Calculated properties

## dried non-crystalline SiO2 with strained, surface-exposed Si and free OH at an areal density of 1.4 nm⁻², N atom (in C6H16HfN2; bonded to 2 C and Hf, and to Si of the surface) of reacted Hf(NEtMe)4 (split into C6H16HfN2 (on O and Si) and 2 × C3H8N (on Si)), adsorption density 0.69 nm⁻²
r2SCAN ΔSCF on r2SCAN+rVV10 geometries results
remark: not checked against measurements; one small patch, and a learned potential made the glass; the surface is metastable, as it has a lower form; other products may be lower
N 1s CLS (reference: N bound to 2 C and 1 Hf in gas-phase TEMAHf): 1.75 eV
N 1s initial-state shift vs. N bonded to 2 C and Hf in TEMAHf vapor: 2.16 eV
final-state contribution to the N 1s core-level shift relative to N bonded to 2 C and Hf in gas-phase Hf(NEtMe)4: -0.41 eV